At the SevenNet-0 (machine-learned potential) level, CoRhRuTi [Pmmm] shows a Voigt–Reuss–Hill shear modulus of 41.77 GPa, a polycrystalline Young's modulus (Hill) of 117.6 GPa, a maximum phonon frequency at Γ (simulation cell) of 222.6 cm⁻¹, a Poisson's ratio (Voigt–Reuss–Hill average) of 0.407, a polycrystalline longitudinal sound velocity of 5.288 km s⁻¹ and a v_t (polycrystal) of 2.090 km s⁻¹.

According to SCAN, an atomically thin sheet of GaS has a conduction band minimum below the vacuum level of 3.68 eV.

According to r2SCAN+rVV10, an atomically thin sheet of WS2 (parallel-stacked bilayer, S on top of W) (remark: doubtful) has a conduction band minimum below the vacuum level of 3.98 eV.

According to revTPSS, an atomically thin sheet of GeC (two monolayers stacked with a 180° twist, carbon above germanium) has an ionization potential of 4.90 eV.